r2SCAN run on low-density amorphous InGaZnO₄ (5.53 g/cm³), Zn atom (bonded to 3 O and 1 H; to 4 O without the defect; 1.78 Å from the defect) at an O vacancy holding one H (charge +1; as H on metal; the missing O was bonded to 1 Ga and 3 Zn; nearest metals Ga at 1.9 Å, Zn at 2.1 Å, Zn at 2.7 Å, Zn at 3.3 Å and Zn at 3.4 Å) (remark: such values missed their lab check; a learned potential made the glass) finished: ⁶⁷Zn quadrupolar coupling constant C_Q = 28.7 MHz, η (EFG) = 0.79